DFT results

The 102 O atoms in a-InGaZnO (In:Ga:Zn = 2:3:1) (pristine structure from quench run 3) was studied in HSE06 on r²SCAN geometries (remark: such values missed their lab check; a learned potential made the glass), where its mean size of the quadrupole coupling C_Q of ¹⁷O (over all) equals 4.08 MHz, its mean size of the quadrupole coupling C_Q of ¹⁷O (over the 62 bonded to 3 metals) equals 4.98 MHz and its mean size of the quadrupole coupling C_Q of ¹⁷O (over the 39 bonded to 4 metals) equals 2.69 MHz.